an ErMg (100) contact to BaSiN2 (010) was studied in r2SCAN+rVV10 with HSE06 band edges (remark: this method failed a lab check: a barrier's change between two metals on one substrate; 4f levels left out), where its n-type Schottky barrier height equals 1.43 eV and its p-type Schottky barrier height equals 2.71 eV.
Within r2SCAN with HSE06 band edges, Ga2AsSb (001) with a Sn overlayer (remark: this method failed a lab check: a barrier's change between two contacts on one III–V crystal; this method failed a lab check: a barrier's change between two nitrides or other such compounds on Si or Ge) is found to have an n-type Schottky barrier height of 0.124 eV and a p-type Schottky barrier height of 0.287 eV.
Within r2SCAN+rVV10 with HSE06 band edges, a TiN (100) contact to AgInTe2 (001) (remark: this method failed a lab check: a barrier's change between two metals on one substrate) is found to have an n-type Schottky barrier height of 0.801 eV and a p-type Schottky barrier height of -0.00403 eV.
Within r2SCAN+rVV10 with HSE06 band edges, a Sc3InN (110) contact to Ba2ZnAs2 (010) (remark: this method failed a lab check: a barrier's change between two metals on one substrate) is found to have an n-type Schottky barrier height of 0.138 eV and a p-type Schottky barrier height of 0.978 eV.
Sb(0001) on LiYF4(112) (scheelite structure) was studied in r2SCAN+rVV10 with HSE06 band edges, where its n-type Schottky barrier height equals 4.08 eV.
Within r2SCAN+rVV10 with HSE06 band edges, monolayer arsenene on VSe2 (remark: this method failed a lab check: a barrier's change between two contacts, against spectra) is found to have an n-type Schottky barrier height of 1.34 eV and a p-type Schottky barrier height of 0.766 eV.
Within r2SCAN+rVV10 with HSE06 band edges, a Sr3SnO (110) contact to K2SO4 (010) (remark: this method failed a lab check: a barrier's change between two metals on one substrate) is found to have an n-type Schottky barrier height of 1.42 eV and a p-type Schottky barrier height of 6.17 eV.
Fm-3m Pt(111) on P42/nmc HfO2(001), fit 3 was studied in r2SCAN+rVV10 with HSE06 band edges (remark: this method failed a lab check: a barrier's change between two metals on one substrate), where its n-type Schottky barrier height equals 2.44 eV and its p-type Schottky barrier height equals 3.86 eV. In experiments on Pt on HfO2, the Schottky barrier for electrons is 3.3 eV (film, from band gap minus valence band offset, XPS) and the Schottky barrier for holes is 2.8 eV (film, 298 K, insulator valence band top to Pt Fermi level, XPS valence band spectra).
a Pt (100) contact to BaHCl (001) was studied in r2SCAN+rVV10 with HSE06 band edges (remark: this method failed a lab check: a barrier's change between two metals on one substrate), where its n-type Schottky barrier height equals 2.59 eV and its p-type Schottky barrier height equals 1.85 eV.
Within r2SCAN with HSE06 band edges, CdTe (001) with a V overlayer (remark: this method failed a lab check: a barrier's change between two contacts on one III–V crystal; this method failed a lab check: a barrier's change between two nitrides or other such compounds on Si or Ge) is found to have an n-type Schottky barrier height of 0.311 eV and a p-type Schottky barrier height of 0.932 eV. Measurements on V on CdTe find a Schottky barrier for holes of 1.07 eV.
Within r2SCAN+rVV10 with HSE06 band edges, a TiRu (110) contact to AlN (11-20) (remark: this method failed a lab check: a barrier's change between two metals on one substrate) is found to have an n-type Schottky barrier height of 2.62 eV and a p-type Schottky barrier height of 3.03 eV.
Within r2SCAN+rVV10 with HSE06 band edges, P-421c Pd4S(110) on Fm-3m RbF(100) (remark: this method failed a lab check: a barrier's change between two metals on one substrate) is found to have an n-type Schottky barrier height of 3.06 eV and a p-type Schottky barrier height of 4.68 eV.